Simulation summary

scalar-relativistic r2SCAN run on manganese–bromine neutral-atom pair in isolation, lowest electronic state found, positive if the Br end is positive finished: dipole moment at a separation of 1.2 Å = -0.78 D, dipole moment at a separation of 1.3 Å = -1.24 D, dipole moment at a separation of 1.4 Å = -1.51 D, dipole moment at a separation of 1.5 Å = -1.71 D, dipole moment at a separation of 1.6 Å = -1.90 D, dipole moment at a separation of 1.8 Å = -2.13 D
ωB97M-V without VV10//ωB97X-D3(BJ) run on gaseous SiMe2, name: dimethylsilicon finished: dipole moment = 1.18 D